DFT results

one additional H atom incorporated in an amorphous W4N matrix, ZPE-uncorrected, 1.85, 1.87 and 1.88 Å from nearby tungsten atoms, at the highest TS of one cell's lowest-barrier percolating path | r2SCAN meta-GGA (remark: not checked against measurements; for H in metallic glasses such barriers are mostly above the measured ones; a learned potential made the glass) | E_a for permeation from H2(g) per atom: 0.57 eV | activation energy for diffusion: 0.84 eV